Crystal  Method  Remark  Log10 of the forward rate constant in s⁻¹ (200 °C)  Log10 of the forward rate constant in s⁻¹ (300 °C)  Log10 of the forward rate constant in s⁻¹ (400 °C)  Log10 of the backward rate constant in s⁻¹ (300 °C, per site at unit coverages)  Log10 of the reaction probability per collision from the gas (300 °C)
the reaction cyclo[CH(SiCl3)CHCHCHCH]* → cyclo[CH(SiCl2)CHCHCHCH]* + Cl* on Si/Ti-terminated Ti5Si3(0001)  harmonic transition-state theory on optB88-vdW//rev-vdW-DF2  the same calculation in rev-vdW-DF2 missed its lab check on barriers; the program warned about an electronic state  8.7  9.4  10.0  -14.0  0.0
the reaction SiI3CH2CHCH2* → CH2CHCH2* + SiI3* on Co/Si-terminated CoSi2(110)  harmonic transition-state theory on r²SCAN+rVV10//rev-vdW-DF2  the same calculation in rev-vdW-DF2 missed its lab check on barriers  -0.4  2.1  3.9  -7.3  -1.2